{"compound": "S3Zr2(111) slab", "space_group": "No. 70", "method": "DFT (r2SCAN)", "specific surface energy [J/m^2]": 0.7}
{"compound": "ScNbN2", "space_group": "P63/mmc", "system": "(10-11) surface", "method": "DFT (r2SCAN)", "specific surface energy [J/m^2]": 2.6}
{"compound": "O5PbSn3(10-1) slab", "space_group": "No. 4", "method": "DFT (r2SCAN)", "remark": "perhaps lowered by a distortion", "specific surface energy [J/m^2]": 0.2}
{"compound": "Fe11Ir5(100) slab", "space_group": "No. 123", "method": "DFT (r2SCAN)", "specific surface energy [J/m^2]": 2.8}
{"compound": "PdSn6Sr2(113) slab", "space_group": "No. 64", "method": "DFT-PBEsol", "specific surface energy [J/m^2]": 0.8}
{"compound": "SrYIn", "space_group": "P63/mmc", "system": "(11-24) surface", "method": "DFT (r2SCAN)", "specific surface energy [J/m^2]": 0.7}
{"compound": "Ge2O6Zr(311) slab", "space_group": "No. 60", "method": "r2SCAN+rVV10", "specific surface energy [J/m^2]": 1.5}
{"compound": "Gd2Mo3O12", "space_group": "C2/c", "system": "(010) surface", "method": "DFT (r2SCAN)", "specific surface energy [J/m^2]": 0.5}
{"compound": "Ag2HgSe4Si(001) slab", "space_group": "No. 82", "method": "DFT (r2SCAN)", "remark": "may be polar", "specific surface energy [J/m^2]": 0.3}
{"compound": "AsBiPb2Te2(10-1) slab", "space_group": "No. 15", "method": "r2SCAN+rVV10", "specific surface energy [J/m^2]": 0.4}
{"compound": "RhSi2Sr(110) slab", "space_group": "No. 63", "method": "DFT (r2SCAN)", "specific surface energy [J/m^2]": 1.0}
{"compound": "BaTa2O6", "space_group": "Pbam", "system": "(120) surface", "method": "DFT (r2SCAN)", "specific surface energy [J/m^2]": 1.0}
{"compound": "BiIn3S6(20-1) slab", "space_group": "No. 11", "method": "r2SCAN+rVV10", "specific surface energy [J/m^2]": 0.4}
{"compound": "Ba2Ge2Te5", "space_group": "Pna21", "system": "(101) surface", "method": "r2SCAN+rVV10", "specific surface energy [J/m^2]": 0.5}
{"compound": "Mg2Zr", "space_group": "C2/m", "system": "(001) surface", "method": "DFT (r2SCAN)", "specific surface energy [J/m^2]": 0.9}
{"compound": "ScSbO3", "space_group": "Pmmn", "system": "(001) surface", "method": "DFT (r2SCAN)", "remark": "perhaps lowered by a distortion", "specific surface energy [J/m^2]": 0.2}
{"compound": "Ca3InO(210) slab", "space_group": "No. 221", "method": "DFT (r2SCAN)", "specific surface energy [J/m^2]": 0.9}
{"compound": "As26Ga27N(001) slab", "space_group": "No. 1", "method": "DFT (r2SCAN)", "remark": "may be polar", "specific surface energy [J/m^2]": 0.9}
{"compound": "Ag2HgSiTe2Se2", "space_group": "C2", "system": "(100) surface", "method": "r2SCAN+rVV10", "specific surface energy [J/m^2]": 0.3}
{"compound": "γ2-Al8Mn5(02-21) slab", "space_group": "No. 160", "method": "DFT (r2SCAN)", "specific surface energy [J/m^2]": 1.5}
{"compound": "Bi3LiO9Si2(10-2) slab", "space_group": "No. 14", "method": "DFT (r2SCAN)", "specific surface energy [J/m^2]": 0.5}
{"compound": "Al8CoFe2(010) slab", "space_group": "No. 12", "method": "DFT (r2SCAN)", "specific surface energy [J/m^2]": 1.5}
{"compound": "Hf2Ni3Si4(110) slab", "space_group": "No. 64", "system": "NSP calculation", "method": "DFT (r2SCAN)", "specific surface energy [J/m^2]": 2.0}
{"compound": "AgGaSe4Zn2(001) slab", "space_group": "No. 121", "method": "DFT (r2SCAN)", "specific surface energy [J/m^2]": 0.5}